Computed values

With LAK, we obtain for RhTa (space group Pm3̄m, no. 221) a ΔHf of -0.23 eV atom⁻¹.

With r2SCAN, we obtain for Nb₄HfCN₄ (space group R3m, no. 160) a ΔHf of -1.26 eV atom⁻¹.

With PBEsol, we obtain for CdCa₂Ba (space group Cmcm, no. 63) a ΔHf of -0.16 eV atom⁻¹.

With MACE-MPA-0 (machine-learned potential), we obtain for GaAl₃Sr₂Se₈ (space group Pm, no. 6) a ΔHf of -1.23 eV atom⁻¹.

Calculations on PbHg2SeTe2 (space group I4/mmm) with PBEsol yield a ΔHf of -0.19 eV atom⁻¹.

Calculations on BiZrSrSbO₈ (space group Cm, no. 8) with WC (remark: doubtful: it includes the strain energy of another functional's geometry) yield a ΔHf of -1.92 eV atom⁻¹.

With PBEsol, we obtain for TcCsF₆ (space group R3̄m, no. 166) a ΔHf of -2.32 eV atom⁻¹.

With rVV10, we obtain for C₆H₂I₄ (space group P2₁/c, no. 14) a ΔHf of 0.02 eV atom⁻¹.

With PBEsol, we obtain for Fe₉O₁₀ (space group P1̄, no. 2) (remark: not the ground state) a ΔHf of -0.96 eV atom⁻¹.

Calculations on YAu4Mg2 (space group I4/mmm) with PET-OMAD-S (machine-learned potential) yield a ΔHf of -0.68 eV atom⁻¹.

With SOGGA, we obtain for InAg₂Cl₅ (space group Cmcm, no. 63) (remark: doubtful: it includes the strain energy of another functional's geometry) a ΔHf of -0.73 eV atom⁻¹.

Calculations on SnLi₂Te₃ (space group Imm2, no. 44) with TM yield a ΔHf of -0.58 eV atom⁻¹.